Simulation summary

Q: What does r2SCAN+rVV10 give for AlN (space group P-6m2)?
A: The highest zone-center phonon frequency of the computed cell is 906.1 cm-1.

Task: estimate the hybrid DFT (HSE06) result for the (110) face of CaYAuAg (space group F-43m) (d_slab = 10.1 Å).
Answer: E_vac − E_F 2.98 eV

Task: estimate the DFT (r2SCAN) result for Tl₃WO₃F₃ (space group R3).
Answer: strong-absorption onset (α = 10 μm⁻¹) 3.957 eV, reflectivity at 589 nm 13.70 %, refractive index at 589 nm 2.175, extinction coefficient at 589 nm 0.000, refractive index at 193 nm 2.064 and extinction coefficient at 193 nm 1.085

Task: estimate the hybrid DFT (HSE06) result for the (100) surface of Mg4LaIr2 (space group P42/mnm) (8.4 Å film).
Answer: computed E_gap 0.00 eV

Q: What does DFT-PBEsol give for ordered Rb₀.₇₅K₀.₂₅GaH (space group Pm)?
A: The formation energy is -0.18 eV atom⁻¹.

Task: estimate the DFT-PBEsol result for the (101) face of YScAs (space group P4/nmm) (d_slab = 7.2 Å).
Answer: E_vac − E_F 2.63 eV

Q: What does HSE12s give for CuAlGe (space group F-43m)?
A: The density of states within about 0.4 eV of the Fermi energy is 0.220 states/eV per atom.

Q: What does DFT (r2SCAN) give for a sodium-on-zirconium substitution in ordered Zr₀.₅Ti₀.₅Au₃ (space group C2/m) (1 of 4 replaced)?
A: The density of states within about 0.4 eV of the Fermi energy is 0.576 states/eV per atom.

Q: What does DFT (r2SCAN) give for a phosphorus-on-sulfur substitution (site 3 of 4) in Rb₂AgAsS₄ (space group P-1) (1 of 16 replaced)?
A: The cell spin magnetic moment is 1 μ_B and the largest local magnetic moment (spin contribution) is 0.322 μ_B.

Q: What does r2SCAN+SOC give for the (0001) face of Y₂Pt₆Si (space group R-3m) (d_slab = 11.5 Å) (remark: doubtful: it includes the strain energy of another functional's geometry)?
A: The surface energy per unit area is 1.05 J/m^2.

Q: What does vdW-DF3-opt2 give for Si substituting for Ge in LaYGeSe (space group R3m) (1 in 7) (remark: doubtful: the average over energy may be far from the value at the Fermi level itself, and can even change the other way)?
A: The density of states within about 0.4 eV of the Fermi energy is 0.343 states/eV per atom.

Task: estimate the mTASK result for a neutral oxygen interstitial in Zr₂Ti₅NiSi₈ (space group Pm) (simulation box of 32 atoms).
Answer: density of states within about 0.4 eV of the Fermi energy 0.396 states/eV per atom

Q: What does BEEF-vdW give for As substituting for P in TiNi4P2 (space group P42/mnm) (1 in 8)?
A: The density of states within about 0.4 eV of the Fermi energy is 0.808 states/eV per atom.

Task: estimate the DFT (LDA) result for Ca substituting for Mg (next to 4 Ir, 4 Li and 6 Mg) in Li2MgIr (space group P-43m) (1 in 8).
Answer: density of states within about 0.4 eV of the Fermi energy 0.340 states/eV per atom

Q: What does DFT (r2SCAN) give for Rb₃TaSe₂Po₂ (space group Fmm2)?
A: The effective mass of electrons is 0.95 m0.

Q: What does hybrid DFT (HSE06) give for a bismuth-on-vanadium substitution in Cr3Si-type V₃Pt (1 of 24 replaced) (remark: doubtful: the cell isn't fully relaxed)?
A: The ΔE_sub is 2.13 eV.

Task: estimate the HISS result for the (010) face of Cd₃SSe₂ (space group Cc) (d_slab = 19.1 Å).
Answer: computed E_gap 2.32 eV

Q: What does DFT-PBEsol give for the (100) face of CrAsTe (space group Pca2₁) (d_slab = 6.3 Å)?
A: The conduction band minimum below the vacuum level is 4.56 eV.

Q: What does r2SCAN+SOC give for an antimony-on-iridium substitution in L10 VIr (1 of 16 replaced)?
A: The density of states within about 0.4 eV of the Fermi energy is 0.906 states/eV per atom.

Q: What does MS-B86bl give for a hafnium-on-yttrium substitution in Y₃AuAl₃Ge₂ (space group P31m) (1 of 9 replaced) (remark: doubtful: it includes the strain energy of another functional's geometry)?
A: The ΔE_sub is 1.14 eV.

Task: estimate the DFT (r2SCAN) result for a (110) film of Mg₂Rh (≈11 Å thick, Mg → Al substitution at the outermost Mg sites).
Answer: E_vac − E_F 4.63 eV

Task: estimate the DFT-PBEsol result for a (101) film of Sr3Ca4 (about 9 Å thick ({710} on the underlying cubic axes), with Ba for the outermost Ca).
Answer: E_vac − E_F 2.46 eV

Task: estimate the DFT (r2SCAN) result for FeCoGaSi (space group F-43m).
Answer: formation energy -0.15 eV atom⁻¹

Task: estimate the DFT-PBEsol result for a calcium-on-molybdenum substitution in MoAs₂ (space group C2/m) (with 8.33% calcium).
Answer: density of states within about 0.4 eV of the Fermi energy 0.389 states/eV per atom